First-principles data

r2SCAN+rVV10 with HSE06 band edges run on I-42d AgInSe2(110) on Fm-3m Cs2TeCl6(110) finished: Ev(film) - Ev(substrate) = 1.88 eV, Ec(film) - Ec(substrate) = -0.425 eV
r2SCAN+rVV10 run on P-3m1 SrMg2As2(10-11) on Fm-3m BaO(100), fit 2 finished: work of separation W_sep = 0.666 J m⁻², smallest cross-interface atomic separation = 1.97 angstrom, potential step due to the interface dipole = 1.84 eV
HSE06 + SOC run on Al0.8125Ga0.1875N/In0.0625Al0.9375N on AlN(0001) (remark: this method failed a lab check: barrier for holes) finished: Ev(first layer) - Ev(second layer) = -0.112 eV
r2SCAN+rVV10 with HSE06 band edges run on Pd(111)/1L PtS2 contact (remark: this method failed a lab check: a barrier's change between two contacts, against spectra) finished: n-type barrier height = 1.26 eV, p-type barrier height = 1.39 eV
r²SCAN run on NiSi deposited on SiGe(110) finished: interface energy per unit area = 1.34 J m⁻²
r2SCAN+rVV10 with HSE06 band edges run on BaCO3(001) deposited on Cu2O(111) finished: Ev(film) - Ev(substrate) = -2.54 eV, Ec(film) - Ec(substrate) = 1.78 eV
HSE06 + SOC run on interface of GaAs with MgS, strained to In0.3125Ga0.6875As (110) finished: Ev(first layer) - Ev(second layer) = 2.57 eV, calculated band gap Eg of the first layer = 0.852 eV, calculated band gap Eg of the second layer = 4.22 eV
r2SCAN+rVV10 with HSE06 band edges run on AlP(110) deposited on La3TaO7(001) finished: Ev(film) - Ev(substrate) = 2.59 eV, Ec(film) - Ec(substrate) = -0.0755 eV
r2SCAN+rVV10 run on WTeSe/WS2 vdW heterojunction finished: E_bind = 17.7 meV Å⁻², interlayer distance = 3.47 angstrom, interface dipole barrier = -0.00796 eV
r2SCAN+rVV10 run on TeO2(101)/PbClF(001) interface finished: work of separation W_sep = 0.280 J m⁻², smallest cross-interface atomic separation = 2.32 angstrom, potential step due to the interface dipole = -1.07 eV
r2SCAN+rVV10 run on NiSi(111)/Ni3Sn4(001) interface finished: work of separation W_sep = 2.87 J m⁻², smallest cross-interface atomic separation = 2.25 angstrom, Φ(film) − Φ(substrate) = 0.0649 eV
HSE06 with r2SCAN's spin-orbit shift run on Bi2Te2S/SiH vdW heterojunction finished: calculated band gap Eg of the bottom layer = 2.91 eV
r2SCAN+rVV10 with HSE06 band edges run on BP(100) deposited on RuGa2(010) finished: Ev(film) - Ev(substrate) = -0.867 eV, Ec(film) - Ec(substrate) = 0.494 eV
r2SCAN+rVV10 run on Cmcm LaRh(001) on I4/mmm Ba2ZrO4(001) (remark: this method failed a lab check: work of separation) finished: work of separation W_sep = 1.08 J m⁻²
HSE06 + SOC run on In0.5Al0.5P/In0.0625Ga0.9375As on In0.5Al0.5P(001) finished: Ec(second layer) - Ec(first layer) = -0.234 eV, Ev(first layer) - Ev(second layer) = -0.784 eV, calculated band gap Eg of the first layer = 2.19 eV, calculated band gap Eg of the second layer = 1.17 eV
r2SCAN+rVV10 run on Ag(111)/CaBr2(110) interface (remark: this method failed a lab check: work of separation) finished: work of separation W_sep = 0.346 J m⁻²
r2SCAN+rVV10 run on MoN(11-20)/BiNbO4(010) interface finished: smallest cross-interface atomic separation = 2.08 angstrom, potential step due to the interface dipole = 1.15 eV
r2SCAN+rVV10 run on Nb(100)/tetragonal ZrO2(001) interface finished: smallest cross-interface atomic separation = 2.02 angstrom, potential step due to the interface dipole = -0.610 eV
HSE06 + SOC run on interface of Al0.6875Ga0.3125As0.5P0.5 with InGaP (In fraction 0.3125), strained to In0.5625Ga0.4375P (001) finished: Ec(second layer) - Ec(first layer) = 0.180 eV, Ev(first layer) - Ev(second layer) = -0.136 eV, calculated band gap Eg of the first layer = 1.82 eV, calculated band gap Eg of the second layer = 1.86 eV
r2SCAN+rVV10 run on HfSSe/PtSeS vdW heterojunction finished: E_bind = 14.6 meV Å⁻², interlayer distance = 3.34 angstrom, interface dipole barrier = -0.0481 eV
r2SCAN+rVV10 run on SnO(001)/Lu2O3(100) interface finished: work of separation W_sep = 0.763 J m⁻², smallest cross-interface atomic separation = 2.09 angstrom, potential step due to the interface dipole = 0.795 eV
r²SCAN run on BaIr on amorphous Al2O3 (remark: a learned potential made the glass; this method failed a lab check: effective work function on HfO₂) finished: EWF = 3.45 eV
r2SCAN+rVV10 run on BaZrO3(100)/WSe2(0001) interface finished: work of separation W_sep = 0.510 J m⁻², smallest cross-interface atomic separation = 3.03 angstrom, potential step due to the interface dipole = 0.0494 eV
r2SCAN+rVV10 run on PdSi(101)/CaO(100) interface finished: smallest cross-interface atomic separation = 1.75 angstrom, potential step due to the interface dipole = 2.36 eV